Simulation summary

Formula  Space group  Case  Functional  Remark  Result
lone platinum atom on a free-standing one-layer 1H-MoSe2 membrane with one vacant Se column (two Se atoms missing)  -  -  RPBE on r2SCAN+rVV10 geometries  the same calculation in r2SCAN+rVV10 missed its lab check  E_b at the lowest-energy site, relative to the free atom (positive = bound) 4.35 eV; ΔE_min (ref. adatom on pristine sheet) -2.31 eV
single Fe atom on free-standing monolayer 1H-WS2 with a single W vacancy  -  -  HSE06+rVV10 on r2SCAN+rVV10 geometries  the same calculation in r2SCAN+rVV10 missed its lab check  E_b at the lowest-energy site, relative to the free atom (positive = bound) 8.01 eV; ΔE_min (ref. adatom on pristine sheet) -7.38 eV
one Bi adatom on free-standing monolayer 1H-MoS2 with a 21.8° pentagon/heptagon tilt grain boundary (S-S bonded)  -  -  RPBE on r2SCAN+rVV10 geometries  the same calculation in r2SCAN+rVV10 missed its lab check  E_b at the lowest-energy site, relative to the free atom (positive = bound) 0.16 eV; transition-state energy for penetration relative to the free atom 2.77 eV; ΔE_min (ref. adatom on pristine sheet) -0.21 eV; energy at the top of the pass-through path measured from the adatom state on the pristine monolayer 2.72 eV
copper  Fm-3m  Ag-F complex formed by replacing two Cu atoms with one Ag and one F, 108-site supercell, 2.82 Å apart, on lattice sites 2.53 Å apart, sharing no host neighbours  r²SCAN  this method missed its lab check on indium's pairs in Cu and Ag  binding energy E_b (positive values indicate an attractive interaction) 0.191 eV
single Pd atom on freestanding monolayer h-BN with a tetravacancy (one B and its three nearest neighbours missing)  -  -  HSE06+rVV10 on r2SCAN+rVV10 geometries  the same calculation in r2SCAN+rVV10 missed its lab check  E_b at the lowest-energy site, relative to the free atom (positive = bound) 3.89 eV; ΔE_min (ref. adatom on pristine sheet) -2.90 eV
one Y atom on free-standing monolayer 1H-WS2 with one S vacancy in the upper face  -  -  r2SCAN+rVV10  this method missed its lab check  E_b at the lowest-energy site, relative to the free atom (positive = bound) 5.47 eV; transition-state energy for penetration relative to the free atom 2.59 eV; lowest-energy-site energy with respect to bulk yttrium -1.14 eV; formation energy of the pass-through transition state, referenced to bulk Y 6.92 eV; ΔE_min (ref. adatom on pristine sheet) -3.49 eV; energy at the top of the pass-through path measured from the adatom state on the pristine monolayer 4.57 eV
single W atom on free-standing graphene with a V4 pore formed by removing a C atom together with its three nearest neighbours, 6 rim atoms each capped by one H  -  -  HSE06+rVV10 on r2SCAN+rVV10 geometries  the same calculation in r2SCAN+rVV10 missed its lab check; a lower state that displaces an atom of the sheet isn't counted  E_b at the lowest-energy site, relative to the free atom (positive = bound) 2.47 eV; ΔE_min (ref. adatom on pristine sheet) -1.92 eV
iridium  Fm-3m  C_i-N_i defect pair, supercell: 108 sites, separation: 2.16 Å, shared host neighbors: 3, Ir neighbors: 6 for C, 4 for N  PBEsol on rescaled r2SCAN geometries  not checked against measurements; may not be converged with the cell's size  binding energy E_b (positive values indicate an attractive interaction) -1.291 eV
metallic rhodium  Fm-3m  interstitial O-O pair, supercell: 108 sites, separation: 2.23 Å, shared host neighbors: 2, Rh neighbors of each O: 4  PBEsol on rescaled r2SCAN geometries  not checked against measurements; the interaction reaches far, so further shells and periodic images may matter  binding energy E_b (positive values indicate an attractive interaction) -0.210 eV
lone platinum adatom on suspended monolayer graphene with a subnanometre pore of one missing C6 ring, its 6 rim atoms replaced by oxygen  -  -  HSE06+rVV10 on r2SCAN+rVV10 geometries  the same calculation in r2SCAN+rVV10 missed its lab check  E_b at the lowest-energy site, relative to the free atom (positive = bound) 2.34 eV; transition-state energy for penetration relative to the free atom -0.14 eV; ΔE_min (ref. adatom on pristine sheet) -0.74 eV; energy at the top of the pass-through path measured from the adatom state on the pristine monolayer 1.46 eV
copper dialuminide  I4/mcm  C_i-H_i defect pair, structure: θ phase, supercell: 96 sites, pair distance: 1.13 Å, shared host neighbors: 2, Al neighbors: 4 for C, 2 for H  RPBE on rescaled r2SCAN geometries  not checked against measurements  binding energy E_b (positive values indicate an attractive interaction) -0.561 eV
lone W adatom on a suspended h-BN sheet, one layer thick, with a tetravacancy of one N and its three neighbours, its 6 edge atoms each saturated with one H  -  -  HSE06+rVV10 on r2SCAN+rVV10 geometries  the same calculation in r2SCAN+rVV10 missed its lab check  E_b at the lowest-energy site, relative to the free atom (positive = bound) 0.37 eV; transition-state energy for penetration relative to the free atom 0.94 eV; ΔE_min (ref. adatom on pristine sheet) -0.04 eV; energy at the top of the pass-through path measured from the adatom state on the pristine monolayer 1.27 eV
one Au atom on free-standing monolayer 1T-HfSe2 with one Se vacancy in the upper face  -  -  RPBE on r2SCAN+rVV10 geometries  the same calculation in r2SCAN+rVV10 missed its lab check  E_b at the lowest-energy site, relative to the free atom (positive = bound) 3.40 eV; transition-state energy for penetration relative to the free atom -0.15 eV; ΔE_min (ref. adatom on pristine sheet) -2.82 eV; energy at the top of the pass-through path measured from the adatom state on the pristine monolayer 0.43 eV
Na on free-standing pristine 1L 1H-MoS2 under +2% biaxial strain (tensile)  -  -  RPBE on r2SCAN+rVV10 geometries  the same calculation in r2SCAN+rVV10 missed its lab check  E_b at the lowest-energy site, relative to the free atom (positive = bound) 1.18 eV; transition-state energy for penetration relative to the free atom 5.74 eV
single Mo atom on free-standing monolayer 1H-MoSe2 with one Se of the top layer substituted by O  -  -  rev-vdW-DF2 on r2SCAN+rVV10 geometries  the same calculation in r2SCAN+rVV10 missed its lab check  E_b at the lowest-energy site, relative to the free atom (positive = bound) 3.26 eV; transition-state energy for penetration relative to the free atom -1.17 eV; ΔE_min (ref. adatom on pristine sheet) -2.14 eV; energy at the top of the pass-through path measured from the adatom state on the pristine monolayer -0.06 eV
lone Zn atom on a substrate-free h-BN monolayer having a single vacancy at an B site  -  -  HSE06+rVV10 on r2SCAN+rVV10 geometries  the same calculation in r2SCAN+rVV10 missed its lab check  E_b at the lowest-energy site, relative to the free atom (positive = bound) 4.79 eV; transition-state energy for penetration relative to the free atom -4.14 eV; ΔE_min (ref. adatom on pristine sheet) -4.65 eV; energy at the top of the pass-through path measured from the adatom state on the pristine monolayer -4.00 eV
one zinc atom on an unsupported 1H-phase WS2 monolayer with one sulfur vacancy on the upper side  -  -  HSE06+rVV10 on r2SCAN+rVV10 geometries  the same calculation in r2SCAN+rVV10 missed its lab check  E_b at the lowest-energy site, relative to the free atom (positive = bound) 0.77 eV; transition-state energy for penetration relative to the free atom 5.08 eV; ΔE_min (ref. adatom on pristine sheet) -0.57 eV; energy at the top of the pass-through path measured from the adatom state on the pristine monolayer 5.27 eV
Ga single atom on free-standing 1H-phase MoS2 monolayer with one Nb dopant occupying one Mo site  -  -  r2SCAN+rVV10  this method missed its lab check  E_b at the lowest-energy site, relative to the free atom (positive = bound) 3.33 eV; transition-state energy for penetration relative to the free atom 2.83 eV; lowest-energy-site energy with respect to bulk gallium -0.30 eV; formation energy of the pass-through transition state, referenced to bulk Ga 5.86 eV; ΔE_min (ref. adatom on pristine sheet) -1.92 eV; energy at the top of the pass-through path measured from the adatom state on the pristine monolayer 4.25 eV
one Hf atom on a free-standing pristine HfSe2 monolayer with the octahedral 1T structure  -  -  HSE06+rVV10 on r2SCAN+rVV10 geometries  the same calculation in r2SCAN+rVV10 missed its lab check; may not be converged  E_b at the lowest-energy site, relative to the free atom (positive = bound) 4.49 eV; transition-state energy for penetration relative to the free atom -2.74 eV
single hafnium adatom on suspended monolayer GaSe without defects  -  -  HSE06+rVV10 on r2SCAN+rVV10 geometries  the same calculation in r2SCAN+rVV10 missed its lab check; a lower state that displaces an atom of the sheet isn't counted  E_b at the lowest-energy site, relative to the free atom (positive = bound) 3.54 eV
Au adatom on free-standing 1H-phase MoS2 monolayer under 2% biaxial tension with a top-face and a bottom-face S vacancy placed as close as possible  -  -  HSE06+rVV10 on r2SCAN+rVV10 geometries  the same calculation in r2SCAN+rVV10 missed its lab check  E_b at the lowest-energy site, relative to the free atom (positive = bound) 3.53 eV; ΔE_min (ref. adatom on pristine sheet) -2.71 eV
lone Bi atom on a substrate-free h-BN monolayer having a single vacancy at an N site  -  -  HSE06+rVV10 on r2SCAN+rVV10 geometries  the same calculation in r2SCAN+rVV10 missed its lab check  E_b at the lowest-energy site, relative to the free atom (positive = bound) 3.68 eV; transition-state energy for penetration relative to the free atom 4.04 eV; ΔE_min (ref. adatom on pristine sheet) -3.49 eV; energy at the top of the pass-through path measured from the adatom state on the pristine monolayer 4.23 eV
lone tantalum atom on a free-standing one-layer 1H-TaS2 membrane with one vacant S column (two S atoms missing)  -  -  rev-vdW-DF2  the same calculation in r2SCAN+rVV10 missed its lab check  E_b at the lowest-energy site, relative to the free atom (positive = bound) 7.48 eV; transition-state energy for penetration relative to the free atom -5.40 eV; lowest-energy-site energy with respect to bulk tantalum 0.77 eV; formation energy of the pass-through transition state, referenced to bulk Ta 2.86 eV; ΔE_min (ref. adatom on pristine sheet) -0.14 eV; energy at the top of the pass-through path measured from the adatom state on the pristine monolayer 1.94 eV
Al  Fm-3m  Mg-O pair (Mg on Al's site and interstitial O), 108-site supercell, 3.34 Å apart, sharing 2 host neighbours, O beside 4 Al  r²SCAN  not checked against measurements; may not be converged with the k-mesh  binding energy E_b (positive values indicate an attractive interaction) -0.023 eV